First-principles data

With DFT-HSE06, we obtain for CdLaKTe3 (R3m, No. 160) a computed band gap of 2.11 eV.
With DFT-r2SCAN, we obtain for TlSbO2 (Cc, No. 9) a computed band gap of 1.88 eV.